compound, space group, system, theory, remark, result
ZnSnO3, C2/m, "(001) surface, 7.7 Å film", PBE, -, VBM depth below vacuum 7.68 eV
Si2GeO6, C2, -, HSE06@PBE, -, theoretical bandgap energy 6.47 eV
La2Pt3Pd3, P-4m2, "neutral missing palladium atom (VPd) (next to 4 La, 4 Pd and 4 Pt), 32-atom host supercell, chemical potentials taken from the elemental phases", PET-OMat-S (machine-learned potential), -, defect formation enthalpy ΔHf 1.15 eV
Ag10P2S8ICl3, Cm, -, PBEsol, -, formation enthalpy -0.28 eV atom⁻¹
SrSnP, -, "slab model of the (100) surface, approximately 9 Å thick, indexed in the unit cell of the ordered structure", PBE+SOC, -, electron work function 3.01 eV
Pt3ZnO6, Cmmm, -, PBE, -, a 7.183 angstrom; b 10.03 angstrom; c-axis lattice parameter 3.212 angstrom; crystal density 10.72 g/cm^3; mean nearest-neighbour distance 2.030 angstrom; average nearest-neighbor distance around O (CN = 3) 2.049 angstrom
Co2FeAl, Fm-3m, "(110) surface, 4.0 Å film", WC, -, electron work function 4.58 eV
Hf2ZrS6, C2/m, "isolated sheet, 2-layer", PBE+D3(BJ), doubtful, electron effective mass 0.46 m_0
HgTiN2 (11-20), P3m1, d_slab = 6.9 Å, LDA, -, VBM depth below vacuum 4.91 eV
PtPdGe2, Pmn2_1, -, PET-MAD-S 1.6 (machine-learned potential), -, lowest zone-center optical phonon frequency (negative if imaginary) 62.95 cm-1
KLaTi2O6 (1 0 0), I-42m, d_slab = 10.9 Å, PBE0, -, VBM depth below vacuum 7.56 eV
LaNiBN (1 0 0), P4/nmm, d_slab = 3.8 Å, MACE-MPA-0 (machine-learned potential), -, specific surface energy 1.21 J/m²